DFT results

formula; symmetry; system; method; remark; V/N [Å^3/atom]
ordered PtNiGe0.5Si1.5; Pm, No. 6; -; r²SCAN; -; 13.8
NbMo3Se5Te3; P3m1, No. 156; -; rVV10; -; 23.6
MnNi5Cu6; Immm, No. 71; at p = 9 GPa; GGA-PBEsol; -; 10.5
Ga6NP4As; P3m1, No. 156; -; MACE-MPA-0 (machine-learned potential); -; 19.9
monoclinic Cu2SiS3; Cc, No. 9; at p = 5 GPa; PET-OMat-S+D3(BJ) (machine-learned potential); -; 16.3
Cd2Be3S3Se2; Imm2, No. 44; -; r²SCAN; -; 19.5
TiIr2; Pnma, No. 62; -; HSEsol; -; 14.1
Ni3C; R-3c; -; GGA-PBEsol; -; 9.5
ZrVCu2Ga4; P4mm; -3% uniaxial strain along [100]; GGA-PBEsol; -; 14.7
Ti2NbCu6Al3; P4/mmm; -1% biaxial strain in the (001) plane; r²SCAN; doubtful; 13.5
Ag7In2; P-3m1; -; PET-OMat-S (machine-learned potential); -; 18.9
Pt4Cu3Ag2; Imm2, No. 44; -; PET-OMat-S (machine-learned potential); -; 14.9
TiHfIn; P4/nmm, No. 129; -; MACE-MPA-0 (machine-learned potential); -; 21.5
Zr2PtNiSi4; Pm; +1.5% biaxial strain in the (100) plane; GGA-PBEsol; -; 15.8
HfTaSTe3; P3m1, No. 156; -; r²SCAN+D3(BJ); -; 26.6
SrCu2CdSb2; P-3m1, No. 164; -; DFT-LDA; -; 21.3